First-principles data

At the PBE0-D3(BJ) on r2SCAN+rVV10 geometries level, the reaction Si-N + HBr → Si-Br + H-N of one molecule with one Si-N bond in silicon-rich hydrogenated amorphous silicon nitride (SiN:H) with 13% H (modelled as Si52N56H16) (at one 1.75 Å bond picked as typical, with the attacked Si bonded to 1 H and 3 N, and the leaving N to 3 Si at angles of 108° and 133° to the bond) (remark: not checked against measurements; the glass is a bond-switching model) shows an energy of the molecule beside the bond before it reacts (relative to the free gas and the empty glass) of 1.43 eV.

At the r2SCAN on r2SCAN+rVV10 geometries level, the reaction Si-OH + H2S → Si-SH + H2O of one molecule with one Si-OH bond in amorphous SiO2 with one OH group per six Si atoms (Si36O75H6 model) (one representative site: d(Si–O) = 1.61 Å, ∠Si–O–H = 120°, attacked Si neighbors 4 O, leaving O neighbors 1 H + 1 Si) (remark: not checked against measurements; the glass is a bond-switching model) shows an energy of the molecule beside the bond before it reacts (relative to the free gas and the empty glass) of -0.18 eV.

According to r2SCAN on r2SCAN+rVV10 geometries, the reaction Sn-O + H2O → Sn-OH + H-O of one molecule with one Sn-O bond in SnO2 in non-crystalline form (one bond selected for low ETS, r = 2.05 Å, CN(attacked Sn) = 5 O, CN(leaving O) = 3 Sn, θ(Sn–O–Sn) = 106° and 126° relative to the bond) (remark: not checked against measurements; a learned potential made the glass; other bonds change too; the search is unsure in glasses with a metal) has an energy of the molecule beside the bond before it reacts (relative to the free gas and the empty glass) of -0.54 eV.

According to rev-vdW-DF2 on r2SCAN+rVV10 geometries, the reaction Si-H + HBr → Si-Br + H2 of one molecule with one Si-H bond in hydrogenated amorphous silicon, with 10% H (modelled as H12Si108) (at one 1.5 Å bond picked for a low product, with the attacked Si bonded to 1 H and 3 Si, and the leaving H to 1 Si) (remark: not checked against measurements; a learned potential made the glass; some cells of the glass have a lower form) has an energy of the molecule beside the bond before it reacts (relative to the free gas and the empty glass) of 0.22 eV.

At the rev-vdW-DF2 on r2SCAN+rVV10 geometries level, the reaction P-O + HCl → P-Cl + H-O of one molecule with one P-O bond in B- and P-doped silica glass with B:P:Si = 3:2:14 (simulated as Si28B6P4O75) (one representative bond, r = 1.56 Å, attacked atom P (neighbors O ×4), leaving atom O (neighbors P ×1, Si ×1, bond angle 147°)) (remark: not checked against measurements; the glass is a bond-switching model) shows an energy of the molecule beside the bond before it reacts (relative to the free gas and the empty glass) of 0.11 eV.

At the rev-vdW-DF2 on r2SCAN+rVV10 geometries level, the reaction Si-O + HBr → Si-Br + H-O of one molecule with one Si-O bond in amorphous SiOCN with 11% H (modelled as Si40O40N18C10H14) (at one 1.62 Å bond picked as typical, with the attacked Si bonded to 3 O and 1 N, and the leaving O to 2 Si at an angle of 120° to the bond) (remark: not checked against measurements; the glass is a bond-switching model) shows an energy of the molecule beside the bond before it reacts (relative to the free gas and the empty glass) of -0.44 eV.

According to r2SCAN+rVV10, the reaction Si-CH3 + HBr → Si-Br + CH4 of one molecule with one Si-CH3 bond in organosilicate glass (SiCOH) in porous form (methyl:Si = 2:3, cell formula Si27C18O45H54) (one bond selected for low E_product, r = 1.84 Å, θ(Si–C–X) = 110°/111°/111°, nearest neighbors of attacked Si: 3 O and 1 C, of leaving C: 3 H and 1 Si) (remark: not checked against measurements; the glass is a bond-switching model) has an energy of the molecule beside the bond before it reacts (relative to the free gas and the empty glass) of -0.24 eV.

At the r2SCAN+rVV10 level, the reaction Ge-Ge + H2 → Ge-H + H-Ge of one molecule with one Ge-Ge bond in GeSe in non-crystalline form (one 2.65 Å bond screened for low saddle-point energy, nearest neighbours 2 Se plus 2 Ge for the attacked Ge and 2 Se plus 2 Ge for the leaving Ge, whose remaining bonds lie 92°, 114° and 116° from this one) (remark: not checked against measurements; a learned potential made the glass) shows an energy of the molecule beside the bond before it reacts (relative to the free gas and the empty glass) of 0.23 eV.

At the rev-vdW-DF2 on r2SCAN+rVV10 geometries level, the reaction Ge-Se + NH3 → Ge-NH2 + H-Se of one molecule with one Ge-Se bond in GeSe2 in non-crystalline form (one site chosen for a low-lying TS, d(Ge–Se) = 2.37 Å, ∠Ge–Se–Ge = 101°, 4 Se on the attacked Ge, 2 Ge on the leaving Se) (remark: not checked against measurements; a learned potential made the glass) shows an energy of the molecule beside the bond before it reacts (relative to the free gas and the empty glass) of -0.37 eV.